DFT results

* F⁻ attack on a TiF3-OTi(OH)3 cluster representing TiO2 with Ti–O bond rupture in aqueous medium, 3 additional explicit water molecules, 1 M etchant, pathway in which the metal first binds the incoming group: LC-ωPBE-D3(BJ)/SMD//B3LYP-D4 (remark: this method missed its lab check; the change with temperature is unreliable; the metal has fewer neighbors than in many solids, so may react far more easily than its film; the metal may hold too few waters; ωB97M-V's barriers on metals are below measured ones; forms with a further bridge, which can be much lower, were left out) log10 of the Eyring rate per bond in s⁻¹ (80 °C, 1 mol/L of etchant) 5.5
* PdSi (palladium monosilicide) [Pnma], freestanding 0.87-nm-diameter nanowire oriented along the [010] direction, 14 atoms/cell, cell formula Pd7Si7: RPBE on rescaled r²SCAN geometries (remark: this method missed its lab check on elements' work functions) work function 4.44 eV